Within rev-vdW-DF2, Ir(100) with adsorbed CH2CH2C(O)CHCCCH is found to have a d_min(C–Ir), adsorbate C to surface Ir of 2.08 Å, a d_min(O–Ir), adsorbate O to surface Ir of 2.02 Å, a longest intra-adsorbate C-C bond length of 1.53 Å and an adsorbate C–O bond length of 1.35 Å.